First-principles data

HSE06 run on α-aluminum(III) oxide, Zn-Ca pair (Zn_{Al}–Ca_{Al}), charge -1, spin 1/2, about C1 symmetry, nucleus: Al with 6 O at 1.85 to 1.98 Å, 1.85 Å from the atom with the most spin finished: ²⁷Al quadrupolar coupling constant = -2.21 MHz, quadrupole asymmetry parameter = 0.89, spin density integrated over the atom's Voronoi cell = -0.005 electrons, integrated s spin density inside the atomic PAW sphere = -0.002 electrons, p-orbital spin population in the atom's PAW sphere = -0.003 electrons, d contribution to the site's PAW-sphere spin magnetisation = -0.001 electrons
r2SCAN + dilute-defect thermodynamics run on Al3Hf [I4/mmm, no. 139], TiAl3-type (D0_22), 0.2 at.% Al-rich (remark: this method missed its lab check on diffusion in compounds) finished: total effective activation energy (vacancy formation plus migration) for diffusion perpendicular to the c axis by Al vacancies at 300 °C = 3.99 eV, total effective activation energy (vacancy formation plus migration) for diffusion perpendicular to the c axis by Hf vacancies at 300 °C = 3.40 eV, Q_eff ⊥ c (300 °C, Al antisite-vacancy pair, formation + migration) = 3.25 eV, Q_eff ⊥ c (300 °C, Hf antisite-vacancy pair, formation + migration) = 7.21 eV, Q_eff for basal-plane diffusion via divacancies at 300 °C, E_f + Em = 4.27 eV, Ea,eff(Al_i, basal, 300 °C), formation + migration = 1.57 eV
HSE06-D3(BJ)//r2SCAN+rVV10 run on otherwise bare AlAs(110) surface, reaction CH3* + H* → CH4(g) (recombinative desorption) at two top atoms that face each other across a trough (Al-CH3 and As-H), in-plane supercell area of 1.36 nm² (remark: its k-points omit Γ, so the gap may be too wide) finished: calculated electronic gap of the thin slab model with its surface states prior to the reaction step = 2.11 eV, position of the slab's highest filled level on the vacuum scale prior to the reaction step = -5.81 eV, lowest unoccupied orbital energy of the unreacted slab on the vacuum scale = -3.70 eV, calculated transition-state bandgap of the thin slab with surface states included = 2.17 eV, calculated final-state band gap Eg of the thin slab (with surface states, without any gas-phase product) = 2.20 eV, E_HOMO − E_vac of the slab after the reaction step with any gaseous product removed = -6.00 eV
rev-vdW-DF2 run on decomposition of adsorbed MoO(acac) to adsorbed Mo(acac) and an adsorbed O atom on Mo(110), acac: acetylacetonate (remark: this method missed its lab check) finished: forward barrier Ea,fwd, referenced to the adsorbed reactant = 0.96 eV
LAK on r2SCAN geometries run on a-In–Ga–Zn–O with cation ratio In:Ga:Zn = 2:3:1, Ga atom (bonded to 5 O; to 4 O without the defect; 3.99 Å from the defect) at an O vacancy (charge +2; the missing O was bonded to 1 In and 2 Ga; nearest metals Ga at 1.9 Å, Ga at 2.3 Å, In at 2.5 Å, In at 3.0 Å and Ga at 3.2 Å) (remark: such values missed their lab check; a learned potential made the glass) finished: ⁷¹Ga NMR quadrupolar coupling parameter C_Q = -21.5 MHz
PBEsol on r2SCAN geometries run on ruthenium monoaluminide (RuAl) [Pm-3m, no. 221], vacancy-mediated migration of vanadium, solute V substituted for Ru plus an Ru vacancy as the starting pair, whose minimum-energy configuration has V on the Al site, rich conditions bounded by the pure elements or by vacancies forming spontaneously, ignoring competing phases (remark: the same calculation in r2SCAN missed its lab check; an upper bound; diffusion in real samples may be far faster) finished: Q with thermal equilibrium vacancies (Ru-rich limit) = 3.43 eV, Q with thermal equilibrium vacancies (Al-rich limit) = 2.17 eV
r2SCAN run on amorphous In-Ga-Zn oxide (In:Ga:Zn = 1:4:1), Ga atom (bonded to 6 O; 3.77 Å from the defect) at interstitial H (charge +1; as a hydroxyl; nearest metals Ga at 2.5 Å, Ga at 2.6 Å, Ga at 2.6 Å, Ga at 3.1 Å and Ga at 3.2 Å) (remark: such values missed their lab check; a learned potential made the glass) finished: ⁷¹Ga NMR quadrupolar coupling parameter C_Q = 20.9 MHz, η (EFG) = 0.20
HSE06 on r2SCAN geometries run on GaP (F-43m) with Be on 6.25% of the Ga sites (1.5×10²¹ cm⁻³), periodic array of neutral dopants, at the undoped r2SCAN lattice, no spin-orbit coupling (remark: this method missed its lab check) finished: hole optical mass from rigid-band filling of the pure host to the same carrier concentration = 0.475 m0, unscreened free-carrier plasma energy from rigid emptying of the undoped host's valence bands to the same hole concentration = 2.12 eV
r2SCAN ΔSCF on r2SCAN+rVV10 geometries run on clean GaAs(110), surface Ga atom (bonded to 3 As, and to N of the adsorbate; 0.1 Å below the adsorbate-free surface's top heavy atom) beside the adsorbed product of the step NH3 → NH2* + H* (NH3 dissociates at a bond to H), adsorbed at a surface density of 0.74 × 10¹⁴ per cm² (remark: its lab check passed, but had no case like this; its calibration, in a metal, may not carry over; the product may have lower forms) finished: binding energy Eb of the gallium 2p3/2 level with respect to the vacuum level of the surface without adsorbates (calibrated to one measured line) = 1121.53 eV
r2SCAN on HSE06 geometries run on gallium monophosphide (GaP), vacancy-Si pair (V_{P}–Si_{Ga}), charge -1, spin 1/2, about C1 symmetry, nucleus: Si with 3 P at 2.32 to 2.36 Å, part of the defect, 3.49 Å from the atom with the most spin (remark: a lower, rearranged state exists) finished: spin density integrated over the atom's Voronoi cell = 0.051 electrons
LDA run on Sc-doped tetragonal (P42/nmc) Hf0.5Zr0.5O2 with Sc on 12.5% of cation sites and compensating vacancies on 3.12% of O sites, polar-phase (111) in-plane lattice, ε∥ = 0%, this phase in its lowest-energy epitaxial orientation, single quasirandom Hf14Zr14Sc4O62 supercell (remark: the same calculation in r2SCAN+rVV10 missed its lab check) finished: ΔE relative to the polar Pca2_1 film = -8.2 meV per formula unit
ωB97M-V/SMD//B3LYP-D4 run on the aqueous cleavage of the Si-Ge bond of SiH(OH)2-GeH3 (a cluster model of SiGe) by F⁻ with NH4⁺, 3 further explicit waters, etchant at 1 mol/L, its parts already together, associative path (remark: this method missed its lab check; ωB97M-V's barriers for Ge and SiGe are far above those from measured etch rates) finished: Gibbs free energy of activation ΔG‡ at 25 °C for the greatest climb from the reactants or any previously reached minimum = 31.4 kJ mol⁻¹, log10(k_Eyring/s⁻¹) per bond at 25 °C with 1 mol/L pre-associated etchant = 7.3
LAK on r2SCAN geometries run on amorphous In-Ga-Zn oxide (In:Ga:Zn = 4:1:1), O atom (bonded to 3 In; 3.03 Å from the defect) at an O vacancy (charge 0; the missing O was bonded to 4 In; nearest metals In at 1.9 Å, In at 2.2 Å, In at 2.3 Å, In at 2.7 Å and In at 3.9 Å) (remark: such values missed their lab check; a learned potential made the glass) finished: oxygen-17 quadrupolar coupling C_Q = 4.86 MHz
RPBE on r2SCAN+rVV10 geometries run on a shorted capacitor of polar (Pca21) Hf0.5Zr0.5O2 (001) between Mo(110) electrodes, 8 cation planes thick, ordered alloy, bcc Mo strained to fit the film, single domain, polarization counted from cubic fluorite, with Ge in place of all the outermost cations at its top interface, polarized toward the top interface (remark: not checked against measurements; an interface reacted) finished: normal component of the electric field within the film (negative if directed against the polarisation) = -2.4 MV/cm
optB88-vdW//rev-vdW-DF2 run on the reaction cyclo[C(CH2CH3)(SiH2)CHCHCHCH]* → (EtCp)* + SiH2* on Co/Si-terminated CoSi2(110) (remark: not checked against measurements) finished: reaction energy at infinite separation of the adsorbed species = 0.21 eV
PBEsol on HSE06 geometries run on alpha-quartz SiO2 [P3221], Pb on Si's site, charge -1, spin 1/2, about C1 symmetry, nucleus: Pb with 4 O at 2.10 to 2.18 Å, part of the defect and with the most spin (remark: the isotropic part lacks core polarization) finished: ²⁰⁷Pb isotropic hyperfine constant A_iso = 29356 MHz, b for ²⁰⁷Pb (A∥ = a + 2b) = 48.9 MHz
harmonic transition-state theory on r2SCAN+rVV10//rev-vdW-DF2 run on H abstraction from adsorbed BH2OC(CH3)(CHC(CH3)(O)), giving BHOC(CH3)(CHC(CH3)(O))* + H*, on Rh(100) (remark: the same calculation in rev-vdW-DF2 missed its lab check on barriers) finished: log10 of the probability of reaction per surface impingement from the gas at 300 °C = 0.0
r2SCAN run on carbon (C) [Fd-3m, no. 227], H-Mg pair (H_{i}–Mg_{C}), charge 0, Cs symmetry, local vibrational mode: the 2nd highest of 2, a bend or wag of H across its bond to C (remark: may depend on the cell's size and k-points) finished: fraction of the mode's kinetic energy localized on the defect's H atom = 0.47, kinetic energy distribution (KED) fraction for one carbon atom 1.04 Å from the defect's hydrogen = 0.27, squared amplitude of the normalized mass-weighted eigenvector on a nearby C atom (larger value of 2 such atoms) = 0.07, modal KE fraction (nearby C, lower value of 2) = 0.07, angular deviation from ⟨100⟩ of the motion of the hydrogen atom in the defect = 21 degrees
r2SCAN run on amorphous In-Ga-O with In:Ga = 3:1, O atom (bonded to 3 In and 1 Ga; 2.98 Å from the defect) at an O vacancy (charge 0; the missing O was bonded to 2 In and 2 Ga; nearest metals Ga at 1.5 Å, Ga at 1.7 Å, In at 2.5 Å, In at 2.7 Å and In at 3.6 Å) (remark: not checked against measurements; a learned potential made the glass; with the core hole its sign may differ) finished: O 1s XPS binding energy shift (initial-state approximation) referenced to the mean of all O sites in the defect-free film = -0.04 eV, initial-state oxygen 1s core-electron binding energy minus that of the same atom without the defect = -0.07 eV
ωB97M-V/C-PCM//B3LYP-D4 run on aqueous Ga(OH)2(H2O)-AsH2 + HF reaction (Ga–As cleavage, GaAs cluster model), 2 additional explicit water molecules, 1 M etchant, pathway in which the metal first binds the incoming group (remark: this method missed its lab check; includes the metal's uptake of water; the metal may hold too few waters) finished: free energy of the pre-reaction complex with respect to the isolated reactants at 25 °C = -8.8 kJ mol⁻¹, Gibbs energy of the first transition state relative to the separated reactants (Ga-F forms, Ga-O breaks and 2 H transfers, 25 °C) = 22.8 kJ/mol, free-energy difference at 25 °C (first intermediate, with the bond intact and a non-water entering group attached to the metal, minus separated reactants) = -29.2 kJ mol⁻¹, ΔG(TS2, 3 H transfers) vs. separated reactants at 25 °C = 60.0 kJ mol⁻¹, relative Gibbs energy ΔG of INT2 (bond uncleaved, incoming non-water group bound to the metal, 25 °C, separated reactants as zero) = 6.0 kJ mol⁻¹, Gibbs free energy of the product complex relative to the separated reactants at 25 °C = -3.1 kJ mol⁻¹
r2SCAN with a full core hole run on amorphous Ga-Zn-O with Ga:Zn = 1:2, O atom (neighbours Zn at 1.86 Å (which has 3 O), Ga at 1.87 Å (4 O), Ga at 1.97 Å (4 O); 2.21 Å from the defect) at an O vacancy (charge +2; the missing O was bonded to 1 Ga and 3 Zn; nearest metals Ga at 2.1 Å, Zn at 2.2 Å, Zn at 2.4 Å, Zn at 3.1 Å and Zn at 3.1 Å) (remark: such values missed their lab check; a learned potential made the glass) finished: oxygen K-edge absorption threshold shift ΔE relative to the same atom in the absence of the defect = -0.26 eV, shift of the intensity-weighted mean energy of the O K-edge absorption vs. the same atom with the defect absent = -0.22 eV
RPBE on r2SCAN+rVV10 geometries run on shorted FeCAP made of (001)-oriented Pca21 Hf0.5Zr0.5O2 and W(110) electrodes, tFE = 10 cation layers, cation-ordered, W (bcc) strained to the FE, abrupt interfaces, single domain, P referenced to Fm-3m fluorite (remark: not checked against measurements) finished: normal component of the electric field within the film (negative if directed against the polarisation) = 2.0 MV/cm
r2SCAN run on wolfram (W) [Im-3m, no. 229], periodically ordered alloy containing 1 Ni_W per 16 W lattice sites, W15Ni cell in Pm-3m, no net charge, uniaxial-stress tension in [100], other stress components zero finished: energy relative to the unstrained structure at 1% tensile strain = 1.8 meV atom⁻¹, energy relative to the unstrained structure at 2.5% tensile strain = 10.6 meV atom⁻¹, energy relative to the unstrained structure at 5% tensile strain = 40.2 meV atom⁻¹, energy relative to the unstrained structure at 7.5% tensile strain = 84.6 meV atom⁻¹, energy relative to the unstrained structure at 10% tensile strain = 138.6 meV atom⁻¹, energy relative to the unstrained structure at 12.5% tensile strain = 196.3 meV atom⁻¹
r2SCAN run on an extra Al atom in organosilicate glass (SiCOH) with one methyl group to three Si, charge 0, mean over cells (remark: the glass is a bond-switching model) finished: Bader charge of Al at the migration saddle point = 1.03 e, E_strain of the glass (transition state of migration) = 4.66 eV